r2SCAN meta-GGA gives Cd(OH)2 (Cm) a STH level depth of 0.99 eV and an EST (hole) of 0.33 eV.

r2SCAN+rVV10 predicts that Cd₂(C₄H₃O₂N₂)₂(C₂O₄)·2H₂O (P2₁/c, #14) has a STH level depth of 1.36 eV and an EST (hole) of 0.64 eV.

r2SCAN meta-GGA gives Be1 H4 Mg1 (Pnma, #62) a STH level depth of 4.00 eV and an EST (hole) of 0.96 eV.

r2SCAN+rVV10 gives Ba1 C8 F3 K19 N16 O1 (Cm, #8) a STH level depth of 2.14 eV and an EST (hole) of 1.06 eV.